DFT results

compound	symmetry	functional	formation energy [eV/atom]	expt.
Hf₅Ge₃B	No. 193	r2SCAN+rVV10	-0.8	-
TlMnRhSe₃	No. 160	r²SCAN	-0.6	-
Ru₂ZrGe	No. 225	GGA-PBE	-0.6	-
Ti₄CdZn	No. 123	GGA-PBE	-0.1	-
GdOsIr	No. 74	r²SCAN	-0.5	-
RuOF₃	No. 136	r2SCAN+rVV10	-1.7	-
FePO₄ (ferric phosphate)	No. 220	r2SCAN+U	-2.2	FePO4 (phase not stated): formation enthalpy = -2.165 eV/atom (298 K)
LiGaSnF₆	No. 7	GGA-PBEsol	-2.6	-
KCuMoS₄	No. 5	r²SCAN	-0.8	-
CsZnBr₃	No. 221	r2SCAN+rVV10	-1.4	-
TlLa5S8	I-4	r²SCAN	-2.3	-
KLiNb2O6	P-3	r2SCAN+rVV10	-2.7	-